Relaxed structures from a DFT study of Cr on Ga's site in InGaAs2 (P-4m2)

They can include metastable forms and reference structures, such as a clean host or a free molecule. Learned potentials proposed many of the starting structures, and made any amorphous part.

A periodic cell (As128CrGa63In64, charge -1, net moment 4 μB), relaxed in DD-r2SCAN (8% exact exchange):
256
Lattice="-16.5781 0 11.8196 16.5781 0 11.8196 0 16.5781 -11.8196" pbc="T T T"
As -0.01 14.5 -10.229
Ga 2.064 14.501 -8.868
As -2.078 16.568 -7.5
As 2.068 16.576 -7.506
In -0.008 8.289 -5.903
In -4.149 12.427 -5.891
In -0.008 12.433 -5.903
In 4.14 12.439 -5.915
In -8.287 16.563 -5.897
In -4.147 16.563 -5.897
In -0.002 16.575 -5.909
As -0.002 6.216 -4.311
As -4.151 10.361 -4.289
As -0.003 10.361 -4.308
As 4.144 10.361 -4.327
As -8.284 14.497 -4.294
As -4.151 14.497 -4.294
As -0.002 14.506 -4.311
As 4.141 14.51 -4.318
As 8.285 14.503 -4.33
Ga 2.078 10.361 -2.959
Ga 2.075 14.508 -2.955
Ga 6.221 14.507 -2.966
Ga -2.071 6.222 -2.943
Ga -6.217 10.361 -2.907
Ga -2.071 10.361 -2.935
Ga -10.363 14.501 -2.943
Ga -6.217 14.484 -2.913
Ga -2.071 14.501 -2.943
As -2.076 8.286 -1.579
As 2.08 8.287 -1.598
As -2.076 12.437 -1.579
As 2.08 12.435 -1.598
As 6.225 12.428 -1.616
As 6.216 16.576 -1.599
As 10.361 16.575 -1.601
As -6.217 12.422 -1.531
In -4.139 4.141 0.006
In 0.001 4.144 0.004
In 4.147 4.146 0
In 0.009 8.287 -0.002
In 4.159 8.291 -0.012
In 0.009 12.435 -0.002
In 4.159 12.431 -0.012
In 8.295 12.429 -0.018
In 8.289 16.57 -0.006
In 12.433 16.57 -0.006
In -8.31 8.323 0.063
In -4.125 8.323 0.063
In -8.31 12.4 0.063
In -4.125 12.4 0.063
As -4.146 2.058 1.593
As -0.003 2.069 1.597
As 4.146 2.076 1.597
As -8.289 6.199 1.602
As -4.146 6.199 1.602
As 0.006 6.216 1.595
As 4.153 6.222 1.59
As 8.292 6.228 1.588
As -12.515 10.361 1.585
As 0.081 10.361 1.585
As 4.182 10.361 1.588
As 8.3 10.361 1.585
As 12.421 10.361 1.585
As -12.441 14.507 1.595
As -8.289 14.524 1.602
As -4.146 14.524 1.602
As 0.006 14.507 1.596
As 4.153 14.5 1.591
As 8.292 14.495 1.588
As 12.429 14.495 1.588
As -8.386 10.361 1.674
As -4.049 10.361 1.674
Ga -10.455 10.361 2.932
Ga -1.979 10.361 2.932
Ga -2.077 2.064 2.958
Ga 2.072 2.072 2.955
Ga 6.221 2.08 2.958
Ga -6.217 6.123 2.979
Ga -10.363 6.216 2.955
Ga -2.072 6.216 2.955
Ga 2.08 6.221 2.952
Ga 6.224 6.225 2.955
Ga 10.361 6.241 2.955
Cr -6.217 10.361 2.955
Ga 2.124 10.361 2.953
Ga 6.241 10.361 2.956
Ga 10.361 10.361 2.955
Ga 14.481 10.361 2.956
Ga -10.363 14.507 2.955
Ga -2.072 14.507 2.955
Ga 2.08 14.501 2.952
Ga 6.224 14.498 2.955
Ga 10.361 14.481 2.955
Ga 14.497 14.498 2.955
Ga -6.217 14.599 2.979
As -6.217 8.193 4.236
As -6.217 12.53 4.236
As -6.217 4.063 4.325
As -2.072 4.138 4.315
As 2.075 4.147 4.313
As 6.222 4.154 4.32
As -10.38 8.289 4.309
As -2.055 8.289 4.309
As 2.086 8.29 4.318
As 6.227 8.293 4.323
As 10.361 8.301 4.326
As -14.521 12.433 4.318
As -10.38 12.433 4.309
As -2.055 12.433 4.309
As 2.086 12.433 4.318
As 6.227 12.43 4.323
As 10.361 12.422 4.326
As 14.494 12.43 4.323
As 10.361 16.54 4.323
As 2.075 16.576 4.313
As 6.222 16.569 4.32
In -8.256 8.269 5.848
In -4.179 8.269 5.848
In -8.256 12.454 5.848
In -4.179 12.454 5.848
In 4.143 0.002 5.906
In 8.287 0.009 5.912
In -8.291 4.135 5.912
In -4.143 4.135 5.912
In 0 4.143 5.906
In 4.145 4.148 5.91
In 8.291 4.159 5.922
In 12.431 4.159 5.922
In -12.438 8.283 5.905
In 0.003 8.283 5.905
In 4.152 8.289 5.916
In 8.293 8.295 5.928
In 12.429 8.295 5.928
In 0.003 12.439 5.905
In 4.152 12.433 5.916
In 8.292 12.427 5.928
In 4.145 16.575 5.91
As -8.278 10.361 7.441
As -4.157 10.361 7.441
As -12.436 2.071 7.502
As -8.291 2.064 7.509
As -4.143 2.064 7.509
As 0.001 2.071 7.502
As 4.142 2.073 7.502
As 8.287 2.08 7.509
As 12.435 2.081 7.509
As -12.437 6.213 7.502
As -8.293 6.22 7.489
As -4.142 6.22 7.489
As 0.002 6.213 7.502
As 4.146 6.216 7.509
As 8.294 6.226 7.526
As 12.427 6.225 7.526
As -0.001 10.361 7.493
As 4.147 10.361 7.512
As 8.294 10.361 7.53
As -4.142 14.503 7.489
As 0.002 14.51 7.502
As 4.146 14.506 7.509
Ga -6.217 6.215 8.846
Ga -10.34 10.361 8.824
Ga -6.217 10.361 8.817
Ga -2.095 10.361 8.824
Ga -6.217 14.507 8.846
Ga -14.506 2.072 8.865
Ga -10.364 2.069 8.866
Ga -6.217 2.065 8.869
Ga -2.07 2.069 8.866
Ga 2.072 2.072 8.865
Ga 6.214 2.075 8.866
Ga 10.361 2.079 8.869
Ga 14.508 2.075 8.866
Ga -14.503 6.214 8.864
Ga -10.357 6.215 8.854
Ga -2.078 6.215 8.854
Ga 2.069 6.214 8.864
Ga 6.215 6.222 8.876
Ga 10.361 6.238 8.906
Ga 2.065 10.361 8.861
Ga 6.215 10.361 8.884
Ga -2.078 14.507 8.854
Ga 2.069 14.508 8.864
As -10.366 0.003 10.228
As -6.217 0 10.237
As -2.069 0.002 10.228
As 2.073 0.001 10.228
As -14.505 4.143 10.228
As -10.362 4.146 10.221
As -6.217 4.147 10.218
As -2.072 4.146 10.221
As 2.071 4.143 10.227
As 6.212 4.142 10.228
As 10.361 4.144 10.237
As 14.509 4.142 10.228
As -10.353 8.295 10.204
As -6.217 8.295 10.2
As -2.082 8.295 10.204
As 2.063 8.287 10.221
As 6.219 8.286 10.241
As -6.217 12.428 10.2
As -2.082 12.428 10.204
As 2.063 12.435 10.221
As 6.219 12.437 10.241
As -2.072 16.576 10.221
As 10.361 8.3 10.289
In -12.436 0.001 11.824
In -8.295 0.004 11.825
In -4.139 0.004 11.825
In 0.001 0.001 11.824
In 4.147 -0.002 11.82
In 16.574 -0.002 11.82
In -0.004 4.146 11.82
In 4.142 4.144 11.824
In 8.283 4.141 11.825
In -8.289 4.152 11.814
In -4.145 4.152 11.814
In -8.283 8.293 11.802
In -4.151 8.293 11.802
In -0.016 8.291 11.808
In 4.134 8.287 11.818
In -4.151 12.429 11.802
In -0.015 12.431 11.808
In 4.134 12.435 11.818
As -8.289 2.087 13.412
As -4.146 2.087 13.412
As -0.003 2.076 13.417
As 4.146 2.069 13.417
As 8.289 2.058 13.412
As -4.149 6.228 13.407
As -0.01 6.222 13.41
As 4.137 6.216 13.415
As -0.039 10.361 13.407
Ga 10.361 2.02 14.776
Ga -6.217 2.124 14.776
Ga -2.077 2.08 14.778
Ga 2.072 2.072 14.775
Ga 6.221 2.064 14.778
Ga -2.081 6.225 14.775
Ga 2.064 6.221 14.771
Ga 2.02 10.361 14.773
As -10.363 0.007 16.134
As -2.072 0.007 16.134
As -6.217 0.081 16.144
As 2.068 4.147 16.133
As 6.215 4.138 16.134
As -6.217 4.183 16.142
As -2.078 4.154 16.139
As -2.084 8.293 16.142
As 2.057 8.29 16.137
In -4.143 0.009 17.732
In 0 0.002 17.726
In -0.002 4.148 17.73
In 4.143 4.143 17.726
As 0.001 2.073 19.322
As 2.071 0.002 22.047

A periodic cell (As128CrGa63In64, net moment 3 μB), relaxed in r2SCAN:
256
Lattice="-16.6122 0 11.8448 16.6122 0 11.8448 0 16.6122 -11.8448" pbc="T T T"
As 0 14.512 -10.243
As 2.076 16.514 -7.602
As -2.079 16.606 -7.524
In 0.022 16.595 -5.954
In 4.13 16.595 -5.954
In -0.005 12.447 -5.922
In -4.154 16.609 -5.924
As 0.002 6.224 -4.314
As -4.155 10.381 -4.325
As -0.003 10.375 -4.32
As 4.155 10.375 -4.32
As -8.312 14.539 -4.317
As -4.157 14.534 -4.326
As 0.001 14.532 -4.333
As 4.151 14.532 -4.333
As 8.309 14.534 -4.326
Ga -6.23 10.382 -2.961
Ga -2.08 10.382 -2.962
Ga 2.076 10.381 -2.961
Ga -10.389 14.539 -2.95
Ga -6.232 14.536 -2.96
Ga -2.077 14.538 -2.969
Ga 2.076 14.534 -2.968
Ga 6.229 14.538 -2.969
Ga 10.384 14.536 -2.96
Ga -2.071 6.226 -2.95
Ga 2.076 6.224 -2.946
As -2.082 8.309 -1.598
As 2.076 8.309 -1.595
As -6.229 12.459 -1.598
As -2.077 12.463 -1.604
As 2.076 12.461 -1.602
As 6.229 12.463 -1.604
In 0.008 0.009 0.042
In 0.008 4.144 0.042
In 4.144 4.144 0.042
In -4.154 4.154 0.003
In -4.156 8.307 0.002
In -0.005 8.318 -0.003
In 4.157 8.318 -0.003
In 8.308 8.307 0.002
In -8.304 12.458 0.002
In -4.151 12.461 -0.002
In -0.002 12.468 -0.005
In 4.154 12.468 -0.005
In 8.303 12.461 -0.002
In 12.456 12.458 0.002
As -4.156 2.076 1.601
As -8.312 6.226 1.595
As -4.157 6.232 1.6
As 8.309 6.232 1.6
As 0 6.253 1.602
As 4.152 6.253 1.602
As -12.459 10.369 1.596
As -8.307 10.38 1.599
As -4.153 10.386 1.599
As -0.001 10.396 1.596
As 4.153 10.396 1.596
As 8.305 10.385 1.599
As 12.459 10.38 1.599
As -12.46 14.512 1.602
As -8.303 14.534 1.6
As -4.149 14.54 1.595
As 0.001 14.545 1.594
As 4.151 14.544 1.594
As 8.301 14.539 1.595
As 12.455 14.533 1.6
As 0.034 2.077 1.659
As 4.118 2.076 1.659
Ga -6.234 2.076 2.965
Ga -2.08 2.076 2.965
Ga 6.232 2.076 2.964
Ga -6.235 6.228 2.959
Ga -2.078 6.238 2.959
Ga 6.23 6.238 2.959
Ga 2.076 6.339 2.967
Ga -10.385 10.375 2.961
Ga -6.23 10.383 2.962
Ga -2.076 10.39 2.961
Ga 2.076 10.432 2.958
Ga 6.228 10.39 2.961
Ga 10.382 10.382 2.962
Ga -14.536 14.426 2.967
Ga -10.383 14.527 2.959
Ga -6.225 14.537 2.959
Ga -2.074 14.541 2.96
Ga 6.225 14.541 2.96
Ga 10.377 14.537 2.96
Ga 14.535 14.527 2.96
Ga 2.076 14.556 2.959
Cr 2.076 2.076 3.086
As 2.076 4.251 4.242
As -6.234 4.153 4.325
As -2.079 4.159 4.321
As 6.231 4.159 4.321
As -10.385 8.299 4.325
As -6.234 8.304 4.323
As -2.08 8.313 4.323
As 6.232 8.313 4.323
As 10.386 8.304 4.324
As 2.076 8.385 4.334
As -14.536 12.381 4.334
As -10.38 12.452 4.323
As -6.226 12.461 4.323
As -2.075 12.466 4.325
As 2.076 12.493 4.328
As 6.227 12.466 4.325
As 10.378 12.461 4.324
As 14.532 12.452 4.323
As -10.381 16.606 4.321
In -8.311 0.002 5.927
In -12.46 4.149 5.93
In -8.311 4.151 5.927
In -4.154 4.155 5.92
In 0.022 4.17 5.891
In 4.13 4.17 5.891
In 8.306 4.155 5.921
In 12.463 4.151 5.928
In -12.459 8.297 5.927
In -8.31 8.302 5.925
In -4.157 8.308 5.92
In -0.005 8.319 5.923
In 4.157 8.319 5.923
In 8.309 8.308 5.921
In 12.462 8.301 5.925
In 16.611 8.297 5.927
In -12.455 12.447 5.923
In -8.304 12.457 5.92
In -4.151 12.464 5.925
In -0.001 12.468 5.927
In 4.153 12.468 5.927
In 8.303 12.463 5.925
In 12.456 12.457 5.921
In -8.306 16.61 5.921
As -12.463 2.077 7.534
As -8.313 2.076 7.53
As -4.155 2.076 7.515
As 0.012 2.077 7.48
As 4.14 2.077 7.48
As 8.307 2.076 7.515
As 12.465 2.077 7.53
As -12.462 6.224 7.53
As -8.312 6.226 7.528
As -4.157 6.231 7.519
As 0.001 6.234 7.512
As 4.151 6.233 7.512
As 8.309 6.231 7.519
As 12.464 6.226 7.528
As -8.305 10.382 7.519
As -4.155 10.384 7.519
As -0.003 10.39 7.524
As 4.155 10.39 7.524
As 8.307 10.384 7.52
As -4.148 14.539 7.528
As 0.002 14.541 7.53
As 4.15 14.541 7.53
Ga -14.536 2.077 8.905
Ga -10.389 2.076 8.9
Ga -6.231 2.076 8.884
Ga -2.066 2.077 8.858
Ga 2.076 2.077 8.86
Ga 6.218 2.076 8.858
Ga 10.383 2.076 8.884
Ga 14.541 2.077 8.901
Ga -10.389 6.226 8.895
Ga -6.232 6.229 8.885
Ga -2.077 6.227 8.875
Ga 2.076 6.231 8.876
Ga 6.229 6.227 8.876
Ga 10.384 6.229 8.885
Ga -10.38 10.382 8.882
Ga -6.23 10.383 8.883
Ga -2.08 10.383 8.882
Ga 2.076 10.384 8.884
Ga 6.232 10.383 8.882
Ga -2.071 14.54 8.895
Ga 2.076 14.541 8.899
As -6.23 0.001 10.247
As -2.073 0.005 10.232
As 2.076 0.004 10.232
As 6.225 0.005 10.233
As 10.382 0.001 10.247
As -2.073 4.148 10.232
As 2.076 4.15 10.232
As 6.225 4.148 10.233
As -6.23 4.152 10.247
As 10.382 4.152 10.247
As -10.378 8.309 10.246
As -6.229 8.306 10.246
As -2.077 8.302 10.24
As 2.076 8.304 10.243
As 6.229 8.302 10.241
As 10.381 8.306 10.247
As -6.231 12.459 10.246
As -2.082 12.456 10.246
As 2.076 12.457 10.249
As 6.234 12.456 10.247
As -10.395 0.002 10.267
As -14.536 4.152 10.271
As -10.395 4.151 10.267
As 14.547 4.151 10.267
In -8.306 -0.001 11.848
In -4.148 0.003 11.838
In 0.002 0.004 11.835
In 4.15 0.004 11.835
In 8.3 0.003 11.838
In 12.458 -0.001 11.848
In 0.002 4.149 11.835
In 4.15 4.149 11.835
In -8.306 4.154 11.848
In -4.148 4.15 11.838
In 8.299 4.15 11.838
In -4.151 8.304 11.843
In -0.002 8.298 11.84
In 4.154 8.298 11.84
In 8.303 8.304 11.843
In -0.005 12.447 11.841
In 4.157 12.447 11.841
In -12.468 0.009 11.887
As -8.304 2.077 13.445
As -4.151 2.077 13.441
As 0 2.077 13.439
As 4.151 2.077 13.439
As 8.303 2.076 13.441
As -4.149 6.226 13.44
As 0.001 6.221 13.439
As 4.151 6.221 13.439
As -0.001 10.369 13.441
Ga -6.226 2.077 14.809
Ga -2.074 2.077 14.806
Ga 2.076 2.077 14.805
Ga 6.226 2.076 14.806
Ga -6.225 6.228 14.804
Ga -2.074 6.224 14.805
Ga 2.076 6.209 14.804
Ga 6.225 6.224 14.805
Ga 2.076 10.333 14.803
Ga -2.076 10.375 14.806
As -6.226 0 16.17
As -2.074 0.003 16.171
As 2.076 0.01 16.174
As 6.226 0.002 16.171
As 10.378 0 16.17
As 2.076 4.143 16.174
As -6.226 4.153 16.17
As -2.074 4.151 16.171
As 6.226 4.15 16.171
As -2.075 8.299 16.17
As 2.076 8.273 16.173
In -4.15 0.002 17.772
In 0 0.005 17.775
In 4.152 0.004 17.775
In 0 4.149 17.775
As 0.003 2.077 19.379
As -2.066 0.002 22.112
As 2.076 0.002 22.115

A periodic cell (As128CrGa63In64, charge -1, net moment 4 μB), relaxed in r2SCAN:
256
Lattice="-16.6122 0 11.8448 16.6122 0 11.8448 0 16.6122 -11.8448" pbc="T T T"
As -0.01 14.53 -10.25
Ga 2.068 14.531 -8.887
As -2.082 16.602 -7.517
As 2.073 16.61 -7.523
In -0.008 8.306 -5.916
In -4.157 12.453 -5.904
In -0.008 12.459 -5.916
In 4.149 12.465 -5.928
In -8.304 16.597 -5.91
In -4.156 16.597 -5.91
In -0.002 16.608 -5.922
As -0.003 6.229 -4.318
As -4.159 10.382 -4.297
As -0.003 10.382 -4.316
As 4.153 10.383 -4.335
As -8.301 14.526 -4.302
As -4.159 14.526 -4.302
As -0.003 14.536 -4.318
As 4.15 14.539 -4.326
As 8.303 14.531 -4.34
Ga 2.083 10.383 -2.965
Ga 2.079 14.538 -2.962
Ga 6.235 14.536 -2.973
Ga -2.076 6.235 -2.949
Ga -6.23 10.383 -2.913
Ga -2.075 10.383 -2.941
Ga -10.384 14.53 -2.949
Ga -6.23 14.514 -2.92
Ga -2.076 14.53 -2.949
As -2.081 8.304 -1.582
As 2.085 8.304 -1.603
As -2.081 12.461 -1.582
As 2.084 12.461 -1.603
As 6.238 12.453 -1.62
As 6.229 16.61 -1.604
As 10.382 16.609 -1.606
As -6.23 12.447 -1.535
In -4.148 4.15 0.006
In 0.002 4.152 0.004
In 4.156 4.155 0
In 0.009 8.304 -0.002
In 4.168 8.308 -0.012
In 0.009 12.461 -0.002
In 4.167 12.457 -0.012
In 8.312 12.455 -0.018
In 8.306 16.605 -0.005
In 12.458 16.605 -0.005
In 16.608 16.61 0
In -8.325 8.341 0.065
In -4.135 8.341 0.065
In -8.325 12.424 0.065
In -4.135 12.424 0.065
As -4.154 2.062 1.597
As -0.003 2.073 1.601
As 4.155 2.08 1.601
As -8.306 6.212 1.607
As -4.155 6.212 1.607
As 0.006 6.229 1.6
As 4.162 6.235 1.595
As 8.309 6.24 1.592
As -12.539 10.383 1.589
As 0.079 10.383 1.589
As 4.191 10.383 1.592
As 8.317 10.382 1.589
As 12.447 10.382 1.589
As -12.466 14.536 1.6
As 0.006 14.537 1.6
As 4.162 14.53 1.595
As 8.309 14.525 1.592
As 12.455 14.525 1.592
As -8.306 14.553 1.607
As -4.155 14.553 1.607
As -8.39 10.383 1.686
As -4.07 10.383 1.686
Ga -10.473 10.383 2.936
Ga -1.987 10.383 2.936
Ga -2.082 2.068 2.965
Ga 2.076 2.076 2.961
Ga 6.234 2.085 2.965
Ga -6.23 6.14 2.987
Ga -10.384 6.229 2.962
Ga -2.076 6.229 2.962
Ga 2.084 6.234 2.958
Ga 6.237 6.237 2.962
Ga 10.382 6.253 2.961
Cr -6.23 10.383 2.961
Ga 2.127 10.383 2.959
Ga 6.253 10.382 2.962
Ga 10.382 10.382 2.962
Ga 14.511 10.382 2.962
Ga -10.384 14.537 2.961
Ga -2.076 14.537 2.962
Ga 2.084 14.531 2.958
Ga 6.237 14.528 2.962
Ga 10.382 14.511 2.961
Ga 14.527 14.528 2.961
Ga -6.23 14.626 2.987
As -6.23 8.223 4.237
As -6.23 12.542 4.237
As -6.23 4.074 4.334
As -2.076 4.146 4.323
As 2.08 4.155 4.322
As 6.234 4.162 4.328
As -10.401 8.307 4.316
As -2.06 8.307 4.316
As 2.09 8.307 4.326
As 6.24 8.31 4.331
As 10.382 8.318 4.334
As 10.382 12.447 4.334
As -14.55 12.458 4.326
As -10.401 12.458 4.316
As -2.06 12.458 4.316
As 2.09 12.458 4.326
As 6.24 12.455 4.331
As 14.524 12.455 4.331
As 2.079 16.61 4.322
As 6.234 16.603 4.328
As 10.382 16.574 4.331
In 4.152 0.002 5.919
In 8.304 0.01 5.925
In -8.308 4.143 5.925
In -4.152 4.143 5.925
In 0 4.151 5.919
In 4.154 4.157 5.923
In 8.308 4.168 5.935
In 12.456 4.168 5.935
In -12.463 8.3 5.917
In -8.272 8.288 5.858
In -4.188 8.288 5.858
In 0.003 8.3 5.917
In 4.16 8.306 5.929
In 8.31 8.312 5.941
In 12.455 8.312 5.941
In -8.272 12.477 5.858
In -4.188 12.478 5.858
In 0.002 12.465 5.917
In 4.16 12.459 5.929
In 8.309 12.453 5.941
In 4.154 16.608 5.923
As -12.461 2.075 7.52
As -8.309 2.068 7.526
As -4.152 2.068 7.526
As 0.001 2.075 7.519
As 4.151 2.078 7.52
As 8.304 2.085 7.526
As 12.46 2.085 7.526
As -12.462 6.226 7.518
As -8.309 6.234 7.505
As -4.152 6.234 7.504
As 0.002 6.226 7.518
As 4.155 6.229 7.527
As 8.312 6.238 7.543
As 12.453 6.238 7.543
As -8.295 10.383 7.458
As -4.165 10.383 7.458
As -0.001 10.383 7.51
As 4.155 10.382 7.529
As 8.311 10.382 7.548
As -4.152 14.531 7.505
As 0.002 14.539 7.518
As 4.155 14.536 7.527
Ga -10.361 10.383 8.843
Ga -6.23 10.383 8.836
Ga -2.099 10.383 8.843
Ga -14.536 2.077 8.884
Ga -10.386 2.073 8.885
Ga -6.23 2.07 8.888
Ga -2.075 2.073 8.885
Ga 2.076 2.076 8.884
Ga 6.227 2.08 8.885
Ga 10.382 2.083 8.888
Ga 14.538 2.08 8.885
Ga -14.533 6.227 8.883
Ga -10.378 6.229 8.872
Ga -6.23 6.228 8.864
Ga -2.083 6.229 8.872
Ga 2.073 6.227 8.883
Ga 6.228 6.235 8.896
Ga 10.382 6.251 8.925
Ga 2.069 10.383 8.879
Ga 6.227 10.382 8.903
Ga -6.23 14.537 8.865
Ga -2.083 14.536 8.872
Ga 2.073 14.538 8.883
As -10.387 0.002 10.249
As -2.073 0.002 10.249
As 2.077 0.001 10.248
As -14.535 4.152 10.248
As -10.383 4.155 10.241
As -6.23 4.156 10.239
As -2.077 4.155 10.241
As 2.075 4.151 10.248
As 6.225 4.151 10.25
As 14.539 4.151 10.25
As -10.374 8.312 10.225
As -6.23 8.312 10.22
As -2.086 8.312 10.224
As 2.067 8.304 10.242
As -6.23 12.453 10.22
As -2.086 12.453 10.225
As 2.067 12.461 10.242
As -2.077 16.61 10.241
As -6.23 0 10.258
As 10.382 4.153 10.258
As 6.233 8.304 10.263
As 10.382 8.318 10.31
As 6.233 12.461 10.263
In -12.462 0 11.849
In 0.001 0 11.849
In 4.156 -0.002 11.845
In -8.306 4.16 11.839
In -4.154 4.16 11.839
In -0.004 4.155 11.844
In 4.15 4.152 11.849
In -8.3 8.31 11.827
In -4.16 8.31 11.827
In -0.016 8.308 11.833
In 4.143 8.304 11.842
In -4.16 12.455 11.827
In -0.016 12.457 11.833
In 4.143 12.461 11.842
In -8.312 0.003 11.851
In -4.148 0.003 11.851
In 8.3 4.15 11.851
As -8.306 2.09 13.442
As -4.154 2.09 13.442
As -0.003 2.08 13.446
As 4.155 2.073 13.446
As 8.306 2.062 13.442
As -4.157 6.24 13.437
As -0.01 6.235 13.44
As 4.146 6.229 13.445
As -0.039 10.382 13.437
Ga 10.382 2.026 14.809
Ga -6.23 2.127 14.808
Ga -2.082 2.085 14.81
Ga 2.076 2.077 14.806
Ga 6.233 2.068 14.81
Ga -2.085 6.237 14.806
Ga 2.068 6.234 14.803
Ga 2.025 10.383 14.804
As -10.384 0.006 16.168
As -2.076 0.007 16.168
As -6.23 0.079 16.178
As 6.228 4.146 16.168
As -6.23 4.191 16.176
As -2.082 4.163 16.173
As 2.072 4.155 16.166
As -2.088 8.31 16.176
As 2.062 8.307 16.17
In -4.152 0.01 17.77
In 0 0.002 17.764
In -0.002 4.157 17.768
In 4.152 4.151 17.764
As 0.001 2.078 19.364
As 2.075 0.001 22.093
